With SCAN0, we obtain for TlPbGeO3F (P-6m2) a calculated band gap of 4.18 eV.